1. cluster of 3 Al atoms on a WS<sub>2</sub> monolayer, not reacted with the substrate: DFT (PBEsol) (remark: the same calculation in r2SCAN+rVV10 missed its lab check) energy of the heaped or upright form less the flat-lying form 0.20 eV
2. the reaction Mo(CH2CCH2)* → Mo* + CH2CCH2* on Mo(111): rev-vdW-DF2 (remark: this method missed its lab check; the saddle has no imaginary mode on a rigid slab) barrier height from the adsorbed reactant to the transition state 0.68 eV
3. lanthanum substituted on the hafnium site at the 180° domain wall on (010) in ferroelectric Pca2_1 HfO<sub>2</sub>, with the tetragonal pattern kept and the polar layers in register, at -1% biaxial strain across the polar axis, charge -1, defect at (0, 0, 0) of the non-polar parent's cell, one defect per 53 Å² of wall: HSE06 on r²SCAN+rVV10 geometries (remark: not checked against measurements; uncorrected for its images' field, which can attract the wall) defect energy offset between the two domains, magnitude 0.001 eV
4. the reaction CCOH* → CCO* + H* on Cu(111): r²SCAN+rVV10//rev-vdW-DF2 (remark: the same calculation in rev-vdW-DF2 missed its lab check) barrier height from the adsorbed reactant to the transition state 0.63 eV
5. gaseous Ti(C5H4Me)2Cl2, from the crystal with space group Pnma, 4 formula units per primitive cell, hypothetical packing copied from the Hf analogue: rev-vdW-DF2 electric dipole moment 4.05 D, Ti-Cl bond length (avg.) 2.334 angstrom, Ti-C bond length (avg.) 2.408 angstrom
6. cubic ZnTe (space group F-43m), glide on (111) with slip vector 1/6[11-2], slip between the closely spaced atomic planes (glide set): PBEsol on r²SCAN geometries (remark: not checked against measurements) unstable stacking energy, atoms relaxed only perpendicular to the fault plane 661 mJ/m², generalised stacking fault energy at complete slip, with relaxation restricted to the normal direction 24.3 mJ/m²
7. 4H-SiC (P63mc) with B on 6.25% of the Si sites (3.0×10²¹ cm⁻³), periodic array of neutral dopants, site beside 4 C (hexagonal), at the undoped r2SCAN lattice, site symmetry 3m, no spin-orbit coupling: r2SCAN meta-GGA (remark: not checked against measurements; another form is close in energy, and other methods may prefer it) VBM shift upon doping, with host-core alignment 0.316 eV, valence-band-edge spectral weight after doping 86 %, projection of the VBM state onto B 3.6 %, CBM energy of the doped crystal relative to the pristine CBM, after alignment at the host cores 0.237 eV, remaining spectral weight at the bottom of the conduction band 99 %, B contribution to the conduction band minimum 0.6 %
8. the reaction CH3CCHCCH3* → CH3CCHCCH2* + H* on Al-terminated RuAl(100): rev-vdW-DF2 (remark: not checked against measurements) reaction energy relative to isolated adsorbed species, without coadsorbate interactions 0.37 eV